First-principles data

[HISS] beta-Si3N4, As substituting for Si (AsSi), total spin moment of 0 μB in the -1 charge state and 1 μB in the -2 charge state (remark: it has rearranged away from the named sites; one charge is never the lowest (negative U); such values missed their lab check): E(q = -1, Req of q = -2) − E(q = -1, Req of q = -1) = 1.96 eV, Huang–Rhys factor in charge state -1, starting from the geometry of charge state -2 = 37, ħΩ (charge -1, -1/-2 configuration coordinate) = 50 meV, E(q = -2, Req of q = -1) − E(q = -2, Req of q = -2) = 1.58 eV, Huang–Rhys factor in charge state -2, starting from the geometry of charge state -1 = 49, ħΩ (charge -2, -1/-2 configuration coordinate) = 29 meV
[HISS] monoclinic HfO2, Se substituting for O (SeO), O sublattice position coordinated by 3 Hf atoms, mean separation 2.08 Å, total spin magnetization 0 μB (charge state 0), 1 μB (charge state -1) (remark: from an extrapolated curve; such values missed their lab check): E(q = -1, Req of q = 0) − E(q = -1, Req of q = -1) = 0.74 eV, Huang–Rhys factor in charge state -1, starting from the geometry of charge state 0 = 20
[r2SCAN] diamond cubic Si (Fd-3m), Nb on Si's site, net spin 0 μB at charge +1 and 1 μB at charge 0 (remark: such values missed their lab check): E(q = +1, Req of q = 0) − E(q = +1, Req of q = +1) = 0.31 eV, E(q = 0, Req of q = +1) − E(q = 0, Req of q = 0) = 0.28 eV
[DD-r²SCAN] alpha-Al2O3, Cr substituting for Al (CrAl), total spin moment of 3 μB in the 0 charge state and 4 μB in the -1 charge state (remark: such values missed their lab check): E(q = 0, Req of q = -1) − E(q = 0, Req of q = 0) = 1.69 eV, Huang–Rhys factor in charge state 0, starting from the geometry of charge state -1 = 23, ħΩ (charge 0, 0/-1 configuration coordinate) = 66 meV, E(q = -1, Req of q = 0) − E(q = -1, Req of q = -1) = 1.74 eV, Huang–Rhys factor in charge state -1, starting from the geometry of charge state 0 = 26, ħΩ (charge -1, 0/-1 configuration coordinate) = 61 meV